## a-SiO2 slab with 4.1 surface OH per nm², reaction C6H15OSi* + H* → C6H16OSi at a full inhibitor layer of butyl(dimethylamino)dimethylsilane (bound by SiMe2(nBu)(NMe2) + H* → SiC6H15* + C2H7N; 2.1 per nm²), in-plane cell area 1.45 nm²
rev-vdW-DF2//r²SCAN+rVV10 results
remark: r2SCAN+rVV10 missed its lab check on layers' densities and losses; a higher saddle may lie on the way; an unconfirmed saddle; one patch of a glass that a learned potential made; the saddle covers only part of the step; the slab has a lower form
ΔE‡: 1.84 eV

## Si(100)(2×1)-H, one H atop each dimer atom, etch step (*Si)2(*SiH)SiH + Br2(g) → (*Si)2SiHBr + *SiHBr (Br2 breaking the Si-Si dimer bond), 1.18 nm² slab cell
HSE06-D3(BJ)//r²SCAN+rVV10 results
remark: r2SCAN+rVV10 missed its lab check on barriers; a lower path may exist
activation energy from the adsorbed state: 0.55 eV
transition state energy with respect to the separated reactants: 0.12 eV
reverse barrier: 2.87 eV
largest cumulative energy rise between any state and a later one on the reaction pathway: 0.55 eV